Calculations on a single Hf atom adsorbed on monolayer 1T-ZrS$_{2}$ with r2SCAN+rVV10 yield a distance to the closest S atom at the energetically most favorable site of 2.39 Å, a vertical distance above the outermost atom of the clean surface, at the minimum-energy site of 0.93 Å, a Bader charge in the ground-state adsorption site of 1.49 e and a size of the adatom's Hirshfeld spin moment at its lowest-energy binding site of 0.31 Bohr magnetons.

Calculations on Ir on the Si site in β-silicon nitride (defect charge +1, conc. 1E20 cm-3, w/o free-carrier scattering, directional avg.) with PBEsol (partly with r2SCAN force constants) + T-matrix and Boltzmann transport (remark: the same calculation in r2SCAN missed its lab check on dopants that give free carriers; this method makes the pure crystal's conductivity far too high) yield a κ$_{L}$ (300 K, defect mass perturbation only) of 57.5 W m-1 K-1.

With r2SCAN+rVV10, we obtain for the reaction Ti-O + HCl → Ti-Cl + H-O of one molecule with one Ti-O bond in amorphous SrTiO3 (at one 2.12 Å bond picked as typical, with the attacked Ti bonded to 5 O, and the leaving O to 2 Ti and 2 Sr at angles of 97°, 100° and 134° to the bond, in the product) (remark: a learned potential made the glass; other bonds change too; the molecule falls apart with no barrier) a net Bader charge of the titanium atom under attack of 2.20 e, a net Bader charge on the departing O of -1.35 e, a net atomic charge of the molecule's Cl from Bader analysis of -0.74 e and an atoms-in-molecules (AIM) net charge of the transferred hydrogen of 0.61 e.

Calculations on a C atom (bonded to 3 H and C) of intact adsorbed EtCOOH on unpassivated germanium (100) in the p(2×2) tilted-dimer structure (surface concentration Γ = 0.78 nm⁻²) with r2SCAN on r2SCAN+rVV10 geometries yield a ground-state Bader charge of C of 0.02 e, a Bader charge of C with the core hole (hole charge included) of -1.11 e and a change in adsorbate Bader electron population from the ground state to the core-hole state (overestimates electron transfer) of 0.15.

With harmonic transition-state theory on rev-vdW-DF2, we obtain for the reaction AlI* → Al* + I* on Al-terminated Ni2Al3(10-11) (remark: this method missed its lab check on barriers) a log10(k$_{f}$/s⁻¹) at 200 °C of 10.8, a log10(k$_{f}$/s⁻¹) at 300 °C of 11.1, a log10(k$_{f}$/s⁻¹) at 400 °C of 11.3, a log10 of the site-normalized backward rate constant in s⁻¹ at unit coverages, 300 °C of 6.9 and a base-10 logarithm of the reactive sticking coefficient at 300 °C of 0.0.

Calculations on C on O's site next to Zr on Al's site in alpha-Al2O3 in R-3c (charge +1, C1 symmetry, atom: the defect's C, with 1 O, 3 Al and 1 Zr as neighbours) with r2SCAN yield an on-site force constant along the stiffest axis (all other atoms fixed) of 29.6 eV/Å², a self-force constant along the middle principal axis with the rest of the lattice frozen of 23.3 eV/Å² and a lowest eigenvalue of the single-atom Hessian (all other atoms frozen) of 14.2 eV/Å².

Calculations on the aqueous conversion of [Cu(C2H2N3)(C2H3N3)(H2O)3]⁺ (square pyramidal, doublet, ligand bound by 2 ring N, protonated at ring N) to [Cu(C2H2N3)(C2H3N3)(H2O)4]⁺ (octahedral, doublet, ligand bound by 2 ring N, protonated at ring N) (balanced by liquid water; ligand, in any protonation state: 1,2,4-triazole) with r2SCAN-D4/SMD//B3LYP-D4 with no outer waters (remark: not checked against measurements) yield a ΔG⦵ at 25 °C of 7.3 kJ/mol.

With r2SCAN, we obtain for P on the O site in zircon (ZrSiO$_{4}$) a P site-projected magnetic moment inside the PAW augmentation sphere, defect charge 0 of 0.38 Bohr magnetons.